| Crystal | Space group | Method | Result |
|---|---|---|---|
| CaCoPdSi2 | I-4m2 | r²SCAN | mean Bader basin volume (Ca) 12.8 Å³; mean Bader basin volume (Co) 14.6 Å³; mean Bader basin volume (Pd) 20.1 Å³; mean Bader basin volume (Si) 16.9 Å³ |
| ScW | P4/nmm | r²SCAN | mean Bader charge (Sc) 1.21 e; mean Bader charge (W) -1.21 e |